Simulation summary

[PBE+D3(BJ)] PbZnNCl (space group P3m1) (remark: doubtful: the cell is unstable against strain in DFT): C11 = 66.82 GPa, C12 = 23.81 GPa, C13 = 6.63 GPa, C33 = 31.84 GPa, C44 = -5.81 GPa
[PET-MAD-S 1.6 (machine-learned potential)] ScInSn (space group F-43m) (remark: doubtful: the cell is unstable against strain in DFT): C11 = 27.31 GPa, C12 = 73.57 GPa, C44 = -22.43 GPa
[PET-MAD-S 1.6 (machine-learned potential)] Mg2Br3I (space group P-6m2): C11 = 30.22 GPa, C12 = 31.02 GPa, C13 = 10.71 GPa, C33 = 102.3 GPa, C44 = 14.20 GPa
[MACE-MPA-0 (machine-learned potential)] NbW3AlN5 (space group P3m1): C11 = 579.6 GPa, C12 = 288.1 GPa, C13 = 178.5 GPa, C33 = 712.8 GPa, C44 = -684.6 GPa